Computed values

1. alpha-cristobalite SiO2 (101) surface carrying 4.9 × 10¹⁴ single silanols/cm², gain peak (mostly the antisymmetric deformation of CH3 bonded to Si; the higher in wavenumber of 2 such) in the infrared difference spectrum (after less before, reacting groups only, field normal to the surface, 20 cm-1 line width) of the step O-H* + SiMe3(NMe2) → O-SiMe3* + HNMe2, slab model with a cell area of 1.6 nm²: r2SCAN+rVV10 (remark: such values missed their lab check in r2SCAN+rVV10; the product may have lower forms) wave number (harmonic) 1469 cm-1
2. Si(100)-(2×1)-H phase with all dimers doubly occupied as H–Si–Si–H, band of the Si-H stretch of SiH bonded to three Si (6 modes per cell) at the reacting site before the step Si-H* + Ru(EtCp)(dmpd) → Si-Ru(EtCp)* + Hdmpd (dmpd = 2,4-dimethylpentadienyl), slab model with a cell area of 1.2 nm²: rev-vdW-DF2 intensity-weighted band center in the harmonic approximation 2083 cm-1
3. (0001) face of beta-Si3N4 carrying 6.0 NH2 sites and 6.0 NH sites per nm², band of the wag of NH2 bonded to Hf and Si (the 3rd highest in wavenumber of 3 such; one mode per cell) at the reacting site after the step N-HfCl3* + N2H4 → N-HfCl2(NHNH2)* + HCl (earlier: HfCl4 binds at N-H and loses Cl as HCl), slab model with a cell area of 1.5 nm²: r2SCAN+rVV10 (remark: such values missed their lab check in r2SCAN+rVV10; the product may have lower forms; less sure, as it couples to atoms that were held) wave number (harmonic) 751 cm-1, harmonic vibrational frequency upon H-to-D isotopic substitution 577 cm-1
4. a-HfO2 surface at a coverage of 6.7 OH/nm², band of the O-H stretch of hydrogen-bonded OH bonded to two Hf (one mode per cell) at the reacting site before the step O-H* + O-HfCl3* → (O)2HfCl2* + HCl (earlier: HfCl4 binds at O-H and loses Cl as HCl), slab model with a cell area of 1.2 nm²: rev-vdW-DF2 (remark: such values missed their lab check in r2SCAN+rVV10; one small patch, and a learned potential made the glass) wave number (harmonic) 2468 cm-1
5. Mo(110), with half a layer of O in threefold hollows (2×1), band of the antisymmetric Mo-O stretch of O bonded to three Mo and Si (the lower in wavenumber of 2 such; one mode per cell) at the reacting site after the step SiMe3(NMe2) → SiMe3* + NMe2*, 1.1 nm² cell: r2SCAN+rVV10 (remark: such values missed their lab check in r2SCAN+rVV10; the product may have lower forms) wave number (harmonic) 368 cm-1, harmonic vibrational frequency upon H-to-D isotopic substitution 352 cm-1